DFT results

## MgLa2Y (space group P4/mmm)
HSEsol results
average volume per atom: 32.5 Å3/atom

## AsIn$_{3}$P$_{2}$ (space group Pmn2$_{1}$)
GFN1-xTB (tight binding) results
θ$_{D}$ from elastic constants: 228.9 K

## AgInTe$_{2}$ (space group I$\bar{4}$2m), under biaxial strain of +1% in the (110) plane, other dimensions fixed
HSE06 hybrid DFT results
calculated band gap E$_{g}$: 1.67 eV
observed: unstrained AgInTe2 (I-42d): band gap 0.95 eV (300 K, thermal gap)

## MoNbSeTe$_{3}$ (space group P3m1), under biaxial strain of +3% in the (0001) plane, other dimensions fixed
r2SCAN meta-GGA results
total magnetic moment per atom: 0.14 μB/atom

## Ti2RhNi (space group P4/mmm)
r2SCAN meta-GGA results
density of states N(E) averaged over approximately E$_{F}$ ± 0.2 eV: 1.113 states/eV per atom
average electron speed at the Fermi level: 2.784 10⁵ m/s
G$_{VRH}$: 48.49 GPa
Young's modulus (Voigt–Reuss–Hill average): 134.1 GPa
elastic stiffness coefficient c$_{11}$: 251.0 GPa
elastic stiffness coefficient c$_{12}$: 152.8 GPa

## BaCu$_{2}$Mg (space group R$\bar{3}$m), keeping the BaMgAu$_{2}$ lattice
DFT (PBEsol) results
intrinsic resistivity at 300 K: 26.8 uOhm cm

## TiAg5 (space group P4/mmm)
r2SCAN meta-GGA results
remark: doubtful: a missing or small moment may come from starting with too little spin, or none
density of states N(E) averaged over approximately E$_{F}$ ± 0.2 eV: 0.673 states/eV per atom
free-carrier plasma energy averaged over all directions: 5.321 eV
ħω_p,ab: 5.666 eV
Drude ħω_p (c-axis component): 4.553 eV
(ρλ)_avg over directions: 10.24 10⁻¹⁶ Ω m²
product of resistivity and electron mean free path in the ab plane: 8.917 10⁻¹⁶ Ω m²

## LiScCu4 (space group F-43m)
DFT (PBEsol) results
remark: without LO-TO splitting
highest-frequency Γ mode without LO–TO splitting: 343 cm^-1